When a Zn atom (bonded to 5 O; 3.88 Å from the defect) at an O vacancy holding two H (charge +2; as one H on metal and a hydroxyl; the missing O was bonded to 2 In and 1 Ga; nearest metals Ga at 1.8 Å, In at 2.1 Å, In at 3.0 Å, Ga at 3.7 Å and Ga at 3.7 Å) in amorphous InGaZnO4 (a-InGaZnO4) is calculated with r2SCAN meta-GGA (remark: not checked against measurements; a learned potential made the glass; without the cell's charged background, about 0.2 eV higher per unit of positive charge; with the core hole its sign may differ), the initial-state Zn 1s core-level binding energy shift relative to the Zn average in the defect-free film is 0.21 eV and the ΔEB(Zn 1s, initial state) with respect to the same site in the defect-free cell is 0.17 eV.